compound & symmetry & theory & SOC-induced valence-band spin splitting [meV] & valence-band spin-splitting coefficient α [eV Å] & conduction-band spin splitting [meV] & k-linear conduction-band spin-splitting coefficient [eV Å] \\
\hline
BaSnV2O8 & P-3 & r2SCAN+SOC & 0.00 & 0.00 & 0.00 & 0.00 \\